DFT (r2SCAN) predicts that AgCo4MnTe2Se6 (R3m) has a total magnetic moment per atom of 0.29 μB/atom.